Within r²SCAN, V_C⁰ (next to 1 Hf, 3 W and 2 Zr) in ordered Hf0.5Zr0.5WC2 (C2/m) (32 atoms/cell) is found to have a density of states N(E) averaged over approximately E_F ± 0.4 eV of 0.298 states/eV per atom.
ordered Sc3In0.5Ga0.5 (P4/mmm) was studied in rev-vdW-DF2 (remark: doubtful: the average over energy may be far from the value at the Fermi level itself, and can even change the other way), where its density of states N(E) averaged over approximately E_F ± 0.4 eV equals 1.400 states/eV per atom.